Calculated properties

At the r2SCAN meta-GGA level, trigonal As2 In3 Sb1 (P3m1) shows a volume per atom of 30.7 Å³/atom.

According to SevenNet-0 (machine-learned potential), monoclinic O7 Ti2 Tl2 (C2/m) has a GH of 24.53 GPa, an E_Hill of 67.53 GPa, a highest Γ-point phonon frequency of the simulation cell of 767.1 cm-1, an isotropic Poisson ratio (VRH) of 0.377, a polycrystalline P-wave velocity of 4.481 km/s and an isotropic aggregate VS of 1.993 km/s.

According to MACE-MPA-0 (machine-learned potential), trigonal C2 Mo3 P2 Ti1 (P3m1) has a volume per atom of 12.2 Å³/atom.

According to r2SCAN+D3(BJ)-ATM, rhombohedral Ir2 O3 (R-3c) has a volume per atom of 10.9 Å³/atom.

According to WC, tetragonal Ga1 Na1 Se2 (I4/mcm) has a formation energy of -0.89 eV/atom.

At the HSE06 hybrid DFT level, Ta2Zr2GeSi (P4mm) shows a lowest ω_opt(Γ) (< 0 if imaginary) of 29.30 cm-1.

At the HSE06 hybrid DFT level, monoclinic Pb4 S5 Sn1 (C2/m) shows a computed Eg^dir of 0.577 eV.

At the HSE12 level, YInCO (R-3m) shows a computed Eg^dir of 1.544 eV, a mh* (harmonic average over directions) of 0.287 m_e, a GH of 82.69 GPa, an E_Hill of 208.0 GPa, a C11 of 286.8 GPa and a C12 of 73.38 GPa.